According to v2-sregTM, Y₃RuTl₃Ge₂ (space group No. 189) has a density of states within about 0.2 eV of the Fermi level of 0.340 states/eV per atom.

According to MACE-MPA-0 (machine-learned potential), ScAl4N5 (space group Immm) (-1.2% biaxial strain in the (001) plane) has a volume of 9 Å³/atom.

According to MACE-MPA-0 (machine-learned potential), CrZn (space group No. 129) has a formation energy of 0.1 eV/atom.

According to LDA, In₂AlP₃ (space group No. 139) has a volume of 19 Å³/atom.

At the GAM level, CrSeBr (space group No. 12) (spins parallel) shows a largest spin moment on one atom of 3.385 μB.

According to SCAN+rVV10, MgCdHg2Se4 (space group Pmm2) has a hole mass (harmonic mean over directions) of 0.149 m_e.

According to TASK, ErSBr (space group No. 59) has a net magnetic moment of 1.0 μB/atom.

At the HSE06 level, LuGaB2O6 (space group R-3) shows a calculated smallest direct gap of 7.042 eV.

At the HSE06 level, stannite Cu2HgGeS4 (space group I-42m) (+1% uniaxial strain along [100]) shows a lattice constant c of 10.56 Å, a density of 5.425 g/cm³, a mean distance to the nearest neighbour of 2.304 Å, a shortest distance from Cu to its first shell of neighbours of 2.330 Å, a longest distance from Cu to its first shell of neighbours of 2.331 Å and a mean transverse strain of -0.393 %. In the lab, unstrained Cu2HgGeS4 (stannite, I-42m) shows a = 5.49, c = 10.55 Å (300 K) and a density of 5.53 g/cm³ (300 K, X-ray).

At the r2SCAN+D3(BJ) level, C₇H₆N₂O₈ (space group No. 5) shows a lattice constant a of 15.99 Å, a lattice constant b of 5.734 Å, a lattice constant c of 12.28 Å, a density of 1.846 g/cm³, a mean distance to the nearest neighbour of 1.159 Å and a β of the conventional cell of 128.1 °.

According to TASK, CrFe₂Pd (space group No. 225) (remark: not the ground state) has a density of states within about 0.2 eV of the Fermi level of 0.617 states/eV per atom, a mean Fermi velocity of 3.445 10⁵ m/s, a spin polarisation near the Fermi level of -57.51 % and a largest spin moment on one atom of 3.646 μB.

At the LDA level, HfTaTeSSe2 (space group C2/m) (+1.6% biaxial strain in the (010) plane, other dimensions held) shows a density of states within about 0.4 eV of the Fermi level of 0.421 states/eV per atom.

At the PET-OMAD-S+D3(BJ) (machine-learned potential) level, C₆H₁₀S₂ (space group No. 14) (+1.5% biaxial strain in the (001) plane, other dimensions held) shows an energy relative to the unstrained cell of 0.265 meV/atom and a mean in-plane stress, positive in tension of 0.283 GPa.

According to GGA-PBEsol, ScZn₃AlO₆ (space group No. 160) has a hole mass (harmonic mean over directions) of 1.075 m_e.

At the r²SCAN level, CsRbRhCl₄Br₂ (space group No. 119) shows a formation energy of -1.4 eV/atom.

According to DD-PBE0, KB₂BiO₆ (space group No. 148) has a calculated smallest direct gap of 4.988 eV.

According to DD-r2SCANH, TlAsH₄ (space group No. 5) has a calculated smallest direct gap of 2.630 eV.

At the GGA-PBEsol level, Ni₃Al₂ (space group No. 127) (at 6 GPa) shows a density of states within about 0.2 eV of the Fermi level of 0.540 states/eV per atom.

At the AM05 level, Co2Ni3 (space group C2/m) shows a density of states within about 0.2 eV of the Fermi level of 1.180 states/eV per atom, a spin polarisation near the Fermi level of -72.63 % and a largest spin moment on one atom of 1.657 μB.

According to mBEEF, GeP₂O₆F₂ (space group No. 147) (on the lattice of TiP2O6F2) has a mean electron effective mass of 0.81 m_e.

According to MS-B86bl, C₂₃H₁₂F₃NO₆Te₄ (space group No. 2) (remark: doubtful) has a mean electron effective mass of 3.86 m_e.

At the r²SCAN level, Rh (space group No. 166) (at 4.5 GPa) shows a lattice constant a of 2.680 Å, a lattice constant c of 19.67 Å, a density of 12.57 g/cm³, a mean distance to the nearest neighbour of 2.668 Å, a shortest distance from Rh to its first shell of neighbours of 2.668 Å and a longest distance from Rh to its first shell of neighbours of 2.696 Å. When Rh (fcc, Fm-3m) at ambient pressure is measured, the density is 12420 kg/m³, or 12.42 g/cm³.

At the optB88-vdW level, SrHOBr (space group P63mc) shows a bulk modulus of 38 GPa.

According to LDA (VWN), Nb (space group Cccm) has a density of states within about 0.2 eV of the Fermi level of 1.102 states/eV per atom.